Simulation summary

* Fe5CoPt4(110) slab (space group Pmmm), film 4.3 angstroms in thickness: HSE06 hybrid DFT magnetic moment 2.07 μB per atom
* phi-AgIn2, beryllium replacing indium, 1 out of 16: r2SCAN+SOC substitution energy 1.37 eV
* chalcopyrite copper aluminum diselenide, iridium replacing copper, 1 out of 10: HSE06 hybrid DFT theoretical widest gap near the Fermi level 1.608 eV, theoretical gap between filled and empty levels 1.608 eV, net spin moment of the cell 2 μB, largest spin moment on one atom 1.158 μB; vs lab value: undoped CuAlSe2 (chalcopyrite, I-42d): band gap = 2.7 eV (298 K)
* CsCaInBr6 (space group P312): DFT (PBEsol) formation energy -1.62 eV per atom
* Y2IrPt3Al4 (space group P-4m2), tin replacing aluminum (site 1 of 3), 1 out of 16: BEEF-vdW (remark: doubtful: it includes the strain energy of another functional's geometry) substitution energy 0.96 eV
* BaCaPdAg (space group C2): DFT-LDA density of states within about 0.4 eV of the Fermi level 0.502 states/eV per atom
* MnHgC4N4Se4 (space group I-4), boron replacing carbon, 1 out of 8: DFT (PBEsol) lattice constant a 10.98 Å, lattice constant c 5.267 Å, mean distance from the doped site to its nearest neighbour 1.290 Å, change in volume per atom 0.910 %
* CsRbAu2S4 (space group P4/m): r2SCAN meta-GGA theoretical band gap 1.27 eV
* Pt2Ni5Ga2(100) slab (space group C2/m), film 10.5 angstroms in thickness: BLYP density of states within about 0.2 eV of the Fermi level 1.310 states/eV per atom
* Y4ZnAl3 (space group P4/mmm), (110) surface, 7.5 Å film: HSEsol work function 3.74 eV
* SrCaSi (space group F-43m), (110) surface, 5.2 Å film: GW (G₀W₀@r2SCAN) theoretical smallest direct gap 1.420 eV
* Zr2TiGeO8 (space group Cmm2), neutral zirconium monovacancy (site 2 of 2), 24 atoms/cell: HSE06 hybrid DFT theoretical widest gap near the Fermi level 2.236 eV, theoretical gap between filled and empty levels 2.236 eV, net spin moment of the cell 4 μB, largest spin moment on one atom 0.994 μB
* ordered Hf0.5Zr0.5NbSi (space group I4mm): HSE06 hybrid DFT (remark: doubtful: it includes the strain energy of another functional's geometry) formation energy -0.83 eV per atom
* Hf2TaS5Te (space group P3m1), chlorine replacing sulfur (site 4 of 5), 1 out of 20: r2SCAN meta-GGA density of states within about 0.4 eV of the Fermi level 0.390 states/eV per atom
* ordered HgGeP1.5As0.5 (space group C2): HSE06 hybrid DFT theoretical band gap 0.60 eV
* La3Pt2Ge4(010) slab (space group C2/m), film 6.5 angstroms in thickness: HSE06 hybrid DFT theoretical band gap 0.00 eV